AgMgZn4 (P-6, hexagonal) was studied in DFT-PBEsol, where its density of states within about 0.4 eV of the Fermi level equals 0.220 states/eV per atom and its highest zone-centre vibration of the computed cell equals 253.0 cm⁻¹. Within DFT-r2SCAN, BaPb2Te3 (Immm, orthorhombic) is found to have a volume of 38.0 Å³/atom. Within DFT-PBEsol, BeSiP2 (Pna21) is found to have a lowest optical phonon at the zone centre (negative if imaginary) of 124.7 cm⁻¹. YLi4Ag (F-43m, cubic) was studied in DFT-HSE06, where its formation energy equals 0.01 eV/atom. Within rVV10, ScSb3SeTe5 (R3m, rhombohedral) (remark: doubtful: the gap is so narrow that the bands may be inverted) is found to have an electron effective mass of 0.38 m_e. Si5C3 (Amm2) (at 8 GPa) was studied in DFT-r2SCAN, where its density of states within about 0.2 eV of the Fermi level equals 0.256 states/eV per atom. Within DFT-PBEsol, Lu2S (P4/nmm, tetragonal) is found to have a lowest optical phonon at the zone centre (negative if imaginary) of 62.09 cm⁻¹, a resistivity from phonons at 300 K (in the basal plane) of 50.94 μΩ cm, a resistivity from phonons at 300 K (along c) of 60.06 μΩ cm, an electron-phonon coupling constant λ of 0.350 and an electrons' mean free path at 300 K of 4.808 nm. In2AlGaB2N6 (P1, triclinic) was studied in PET-OMat-S (machine-learned potential), where its shear modulus (Hill average) equals 71.08 GPa, its Young's modulus (Hill average) equals 184.4 GPa, its Poisson's ratio (Hill average) equals 0.297, its longitudinal speed of sound in a polycrystal equals 6.872 km/s, its transverse speed of sound in a polycrystal equals 3.692 km/s and its elastic Debye temperature equals 544.3 K. awaruite (Ni3Fe) (+2.4% biaxial strain in the (001) plane) was studied in DFT-HSE06, where its calculated band gap equals 0.00 eV. Within DFT-PBEsol, NaLuPoTe (R3m, rhombohedral) (1 + 1 superlattice) is found to have a bulk modulus of 31 GPa. tin disulfide (Pna21, orthorhombic) was studied in DFT-PBEsol, where its lowest optical phonon at the zone centre (negative if imaginary) equals 40.52 cm⁻¹. Ru5Al2 (R-3m, rhombohedral) was studied in DFT-PBEsol, where its elastic constant C44 equals 54.90 GPa and its largest spin moment on one atom equals 1.055 μB.